DFT results

WC run on LaCrAs2 (R-3m), (11-20) surface, 4.0 Å film finished: density of states within about 0.2 eV of the Fermi energy = 0.525 states/eV per atom, spin polarization near the Fermi level = 99.77 %, maximum site-projected spin moment = 3.356 μB